Calculated properties

HfSnO4 (P-4m2)
functional: MACE-MPA-0+D3(BJ) (machine-learned potential)
mean atomic volume: 11.3 Å^3/atom

B2 BePd
functional: PW91
mean density of states in a window of roughly ±0.2 eV centred on EF: 0.402 states/eV per atom
average Fermi velocity: 5.708 10⁵ m/s

TiTaMo4 (P2/m), -1.5% biaxial strain in the (001) plane
functional: DFT (PBE)
calculated band-gap energy: 0.00 eV

rubidium trisulfide (Rb2S3) (Cmc21), (100) plane strained biaxially by +1%, remaining dimensions unchanged
functional: GLLB-SC
reciprocal of the direction-averaged inverse hole effective mass: 4.860 mₑ

niobium(V) oxybromide (NbOBr3) (C2/m)
functional: r²SCAN+D3(BJ)
calculated band-gap energy: 1.61 eV

BVS4 (Cmmm), at a pressure of 15 GPa
functional: DFT (PBE)
magnetic moment: 0.00 Bohr magnetons per atom

MoReS4, two-dimensional crystal, same cell size and shape as MoReSe4
functional: DFT (PBE)
average nearest-neighbour interatomic distance: 2.401 angstrom
thickness excluding van der Waals radii: 3.071 angstrom
average distance from the S site to its 3 nearest neighbors: 2.420 angstrom

GeSb2Se4 (R3m)
functional: r²SCAN+rVV10
min. optical phonon freq. at Γ (imag. as negative): 36.80 1/cm